Calculated properties

Pd6AlBBi (P-6), neutral palladium vacancy (10-fold site), 27-atom supercell; r²SCAN; largest shift of a host atom: 0.307 Å
zinc-blende GaAs (F-43m), neutral Ga interstitial, 54-atom cell; PBEsol; largest shift of a host atom: 0.159 Å